Simulation summary

When CaCN2 in R-3m (at 2 GPa) is calculated with GGA-PBEsol, the electron effective mass is 0.60 mₑ.
When LiS<sub>2</sub>Sc in No. 166 (external pressure of 8 GPa) is calculated with GGA-PBEsol, the electron effective mass is 0.42 mₑ.
We ran GGA-PBEsol on antifluorite Li<sub>2</sub>Te and found that its electron effective mass is 0.34 mₑ.
We ran LAK on MgO and found that its electron effective mass is 0.37 mₑ.
When Li<sub>3</sub>Sb in No. 225 ([001], [110] shear strain component = +1.8%) is calculated with PBEsol+D3(BJ) (remark: doubtful: differences from other cells or methods may come from unequal k-meshes, smearings or other settings), the electron effective mass is 0.37 mₑ.
We ran rSCAN on AlGaSb<sub>2</sub> in No. 115 and found that its electron effective mass is 0.13 mₑ.
When Pb<sub>3</sub>STe<sub>2</sub> in No. 164 is calculated with GGA-PBEsol, the electron effective mass is 0.12 mₑ.
We ran GGA-PBEsol on GePtZr in No. 216 and found that its electron effective mass is 1.10 mₑ.